crystal & system & theory & remark & r(Cl···Si) of the scissile bond in the transition structure [Å] & magnitude of the imaginary frequency at the transition state in the rigid-slab approximation [cm^-1] & net atomic Bader charges summed over the adsorbate in the transition state [e] & zero-point energy correction to the forward activation energy [eV] \\
\hline
decomposition of adsorbed Si₂Cl₆ to adsorbed SiCl₂SiCl₃ and adsorbed Cl on silicon-terminated tetragonal MoSi₂(112) with 16.9 extra silicon atoms preadsorbed per square nanometer & supercell area of 1.24 nm² & rev-vdW-DF2 & the layer has a lower arrangement that the search missed; the surface itself rearranges; counts from the reactant's rearranged layer; DFT didn't follow the whole path & 2.14 & 31 & -0.39 & -0.02 \\